Simulation summary

Q: What does r2SCAN+rVV10 give for a (001) slab of bismuth niobium oxide BiNbO₄ (I4₁/a)?
A: The ionisation energy I at the semilocal level is 7.33 eV and the electron affinity (semilocal DFT) is 4.17 eV.

Q: What does HSE06 with spin-orbit coupling where it matters, at 300 K give for Sr₃Cu₂Sc₂O₅S₂ (I4/mmm)?
A: The n-type DOS effective mass md* at the HSE06 level is 0.39 m₀.